According to isotropic Eliashberg theory in r2SCAN, the titanium vanadium carbide TiV2C3 [P-3m1] (spin-orbit: if heavy) has a superconducting temperature by isotropic Eliashberg theory of 13.6 K.

According to isotropic Eliashberg theory in r2SCAN, La2YMg2 intermetallic [R-3m] (spin-orbit: if heavy) has a superconducting temperature by isotropic Eliashberg theory of 0.8 K.

According to isotropic Eliashberg theory in r2SCAN, the palladium vanadium sulfide PdV2S6 [C2/m] (spin-orbit: if heavy) has a superconducting temperature by isotropic Eliashberg theory of 0.0 K.

According to isotropic Eliashberg theory in r2SCAN, yttrium monocarbide [C2/m] has a superconducting temperature by isotropic Eliashberg theory of 2.6 K.